DFT results

[DFT (r2SCAN)] Sc3Pd4In2 in No. 164: hyperbolic bandwidth = 0.00 eV, interband ε_2 averaged over 800–2500 nm = 45
[r2SCAN+rVV10] ordered GeSe0.5S0.5 in No. 11: in-plane m_e* = 0.61 m_e, electron density-of-states effective mass = 1.4 m_e, effective density of states in the conduction band at 300 K = 4.4e+19 cm^-3, energy separation between the two lowest conduction bands = 0.00 eV, effective hole mass = 0.91 m_e, hole eff. mass (in-plane) = 1.7 m_e
[r2SCAN+rVV10] Y6AuTe2 in No. 62 (remark: metallic, and in good metals electrons carry most of the heat): bulk modulus divided by modulus of rigidity = 2.02, v_l = 4.03 km s⁻¹, speed of sound (transverse waves) = 2.20 km s⁻¹, mean sound speed = 2.46 km s⁻¹, Debye temperature (Θ_D) = 240 K, minimum lattice thermal conductivity κ_min = 0.50 W m-1 K-1
[r2SCAN+rVV10] C14H16O2Pd in No. 20: n(O 2p) per atom summed over filled states = 4.7, occupied O 2p band centre relative to the VBM = -2.84 eV
[r2SCAN+rVV10 shifted to the HSE06 gap] Tl6Br3ClF2 in No. 12: refractive index for 589 nm light polarised at an angle of 10° to the a-axis = 2.35, refractive index at 589 nm for light polarized along b = 2.36, refractive index at 589 nm approximately along c* = 2.47
[DFT (r2SCAN)] Ti5MoIr6 in No. 71: n(Ti 3d) per atom summed over filled states = 2.8, band center ε_3d − E_F of occupied Ti states = -2.76 eV, n(Mo 4d) per atom summed over filled states = 5.3, band center ε_4d − E_F of occupied Mo states = -2.48 eV, n(Ir 5d) per atom summed over filled states = 7.9, band center ε_5d − E_F of occupied Ir states = -3.48 eV
[r2SCAN+rVV10] AgBiSnSe4 in Imma: bulk modulus divided by modulus of rigidity = 4.47, v_l = 3.34 km s⁻¹, speed of sound (transverse waves) = 1.39 km s⁻¹, mean sound speed = 1.57 km s⁻¹, Debye temperature (Θ_D) = 155 K, minimum lattice thermal conductivity κ_min = 0.37 W m-1 K-1
[DFT (r2SCAN)] HfPd2Zn in No. 59: n(Hf 5d) per atom summed over filled states = 3.1, band center ε_5d − E_F of occupied Hf states = -2.88 eV, n(Pd 4d) per atom summed over filled states = 9.3, band center ε_4d − E_F of occupied Pd states = -3.76 eV, n(Zn 3d) per atom summed over filled states = 9.9, band center ε_3d − E_F of occupied Zn states = -7.57 eV
[DFT (r2SCAN)] ScHf7Zr2 in Cmmm: DOS at the Fermi level = 0.87 per eV per atom
[r2SCAN+rVV10] BaAg2Cl8 in No. 97: calculated smallest valence-to-conduction band separation at the same k-point = 0.86 eV
[r2SCAN+rVV10] Sr8AuSb5 in No. 82: average Sr Bader charge = 1.38 e, average Au Bader charge = -1.11 e, average Sb Bader charge = -1.98 e
[GW (G0W0 from r2SCAN)] Cu6NbVSe8 in No. 111: QP weight at the VBM = 0.71, Z factor at the conduction band edge = 0.68, calculated E_gap with SO coupling = 1.63 eV